A pair made of an oxygen-site vacancy and aluminum on the lanthanum site in hexagonal La2O3 in P-3m1, trigonal (charge +2, at a 6-fold site of O, 4-fold site of O and a 4-fold site of O, C1 symmetry, local vibrational mode: the 3rd highest of 4, mainly a stretch of O-Al) was studied in r2SCAN (remark: its lab check passed, but had no case like this), where its change in harmonic vibrational frequency on ¹⁸O labelling of one ¹⁶O lying 1.81 Å from the Al of the defect equals -14.8 cm⁻¹.

AlEt3 adsorbed on hydroxylated monoclinic HfO2(001), with 7.6 bridging OH per nm² (coverage 0.95 per nm², intact) was studied in RPBE-D3//r²SCAN+rVV10 (remark: not checked against measurements; counts from the monomer, though the vapour can be largely dimers), where its Ead (negative values indicate attraction to the surface) equals -1.61 eV.

One impact of a neutral 50 eV Ar atom on non-crystalline SiO2 with 2.1 O–Si(CH3)3 and 2.1 OH per nm² (polar angle 0°, aim 0.1 Å from highest Si, trajectory clearing an H at 1.8 Å above the top by 1.55 Å and an H at 1.9 Å above the top by 1.67 Å, T_slab = 0 K) was studied in r²SCAN molecular dynamics (remark: not checked against measurements; a longer run might end differently; one trajectory, not a mean; a learned potential made the glass), where its post-relaxation number of broken bonds between the remaining slab atoms equals 7 and its newly formed bond count in the slab among the atoms that remain, after relaxation equals 6.

Within rev-vdW-DF2, the band of the C-H stretch of CH bonded to two C (4 modes per cell) at the reacting site after the step RuCp2 → Ru(C5H5)* + C5H5* on adsorbate-free Al(111) (simulation cell of 1.1 nm²) (remark: not checked against measurements; the product may have lower forms) is found to have an infrared intensity per cell for polarization perpendicular to the surface of 0.4 km/mol.

Within RPBE//r²SCAN+rVV10, the removal of one surface atom as SiBr(g) on Si(100)-(2×1), with one Br on each dimer atom (1.18 nm² cell) (remark: not checked against measurements; an upper bound) is found to have a removal energy of the most easily removed site found, with surface species providing any ligands of 4.83 eV.

Within HSE06, tellurium on the oxygen site in alpha-Al2O3 in R-3c, rhombohedral (spin magnetic moments of 0 and 1 μB in charge states +2 and +1, respectively) (remark: such energies were too low in their lab check) is found to have a vertical PL energy, conduction band electron captured by the defect at q = +2 of 2.75 eV, a vertical photoionization energy for electron emission from charge state +1 of 6.25 eV, a photon energy of vertical emission on hole capture at charge +1, if radiative of 1.86 eV and a vertical photoionization energy for hole emission from charge state +2 of 5.36 eV.

A C atom (bonded to 3 H and C) of intact adsorbed EtOH on bare (10-10) face of beta-Si3N4 (coverage 0.76 × 10¹⁴ cm⁻²) was studied in r²SCAN ΔSCF on r²SCAN+rVV10 geometries (remark: not checked against measurements; a bond of the surface opens), where its ΔEB(C 1s) vs. CH3CH2OH(g) (C atom bonded to 3 H atoms and to C) equals 0.57 eV, its initial-state part of the C 1s shift (relative to C bonded to 3 H and C in gaseous EtOH) equals 1.72 eV and its final-state (screening) part of the C 1s shift (relative to C bonded to 3 H and C in gaseous EtOH) equals -1.15 eV.

a free-standing (110) film of 10 cation layers cut from zinc blende (F-43m) GaN (indexed on a 4.5 × 4.5 × 4.5 Å cell, 2×2 cell, with 3 HF taken up on each face per 57 Å² cell) was studied in one-shot HSE06 on r²SCAN+rVV10 orbitals and geometries (remark: not checked against measurements), where its surface energy γ (mean of both faces, relative to the crystal and free HF at 0 K) equals -0.12 J m-2, its ΔE vs. bulk WZ (P63mc) + free HF at 0 K equals -3.7 meV per cation, its relative energy of the parent bulk structure with respect to wurtzite (P63mc) equals 17.9 meV per cation and its reaction energy per HF taken up by the bare film (negative if exothermic) equals -2.453 eV.